DFT results

- H-passivated Si(111) (one H per top-layer Si) after substitution of Br for H at 0.9 nm⁻², recoil ejection of SiBr from the surface, SiBr recoiling as a unit along the outward normal, bound to the surface by 3 Si–Si bonds, its Si initially 2.26 Å below the uppermost atom, 1.15 nm² supercell at 0 K: r²SCAN molecular dynamics (remark: this method missed its lab check on differences between elements' cohesive energies; a weaker kick already tears the group apart; the threshold for a recoil of one of its atoms alone could be quite different) threshold recoil energy 18.3 eV, ratio of the threshold recoil energy to the frozen-atom removal energy 2.90
- 4H-SiC(0001) with one H on each top Si atom, recoil ejection of C from the surface, 0.98 nm² cell at 0 K, C with 4 C-Si bonds to the surface lying 2.10 Å below the highest atom, kick at 50° from the outward normal and a random open azimuth: r²SCAN molecular dynamics (remark: not checked against measurements; it probably has to squeeze past another atom) threshold recoil energy 20.5 eV, ratio of the threshold recoil energy to the frozen-atom removal energy 1.55
- initially clean Al(111) with 3.6 O atoms added per nm², recoil ejection of Al from the surface, surface-normal outward recoil, Al with 6 Al-Al / 2 Al-O bonds to the surface, 0.61 Å below the topmost atom, lateral cell 0.83 nm², 0 K: r²SCAN molecular dynamics (remark: this method missed its lab check on differences between elements' cohesive energies) threshold recoil energy 6.66 eV, ratio of the threshold recoil energy to the frozen-atom removal energy 1.07